## W on Ru's site in amorphous Ru50Ta50, mean over sites
RPBE on r2SCAN geometries results
remark: not checked against measurements; a learned potential made the glass; only 1 site gave a value; sites were chosen for an easy hop of the host's atom
E_bind to an adjacent Ru vacancy (> 0 for attraction): -0.14 eV

## Sn atom occupying an Ru site in amorphous Ru80P20, mean of the per-site values
RPBE on r2SCAN geometries results
remark: not checked against measurements; a learned potential made the glass; sites were chosen for an easy hop of the host's atom
E_bind to an adjacent Ru vacancy (> 0 for attraction): 0.53 eV

## Au atom occupying an Ru site in amorphous Ru50Zr50, mean of the per-site values
RPBE on r2SCAN geometries results
remark: not checked against measurements; a learned potential made the glass; sites were chosen for an easy hop of the host's atom
E_bind to an adjacent Ru vacancy (> 0 for attraction): 0.09 eV
vacancy-mediated migration barrier into an adjacent Ru vacancy: 0.74 eV

## Na atom occupying an Ru site in amorphous Ru37Ta37N26, mean of the per-site values
r2SCAN results
remark: not checked against measurements; a learned potential made the glass; only 1 site gave a value; sites were chosen for an easy hop of the host's atom
E_bind to an adjacent Ru vacancy (> 0 for attraction): 0.32 eV